HSE06+D3(BJ) gives TaPt₂S₃Se₃ (space group P3m1, trigonal) (-2.4% uniaxial strain along [1-100]) a mean density of states in a window of roughly ±0.2 eV centred on EF of 0.187 states/eV per atom, a strain energy of 4.753 meV atom⁻¹ and a σ_uniaxial (tensile > 0) of -3.430 GPa. DFT-r2SCAN gives Ti5MoCo4 (space group P4/mmm) a mean density of states in a window of roughly ±0.2 eV centred on EF of 0.981 states/eV per atom.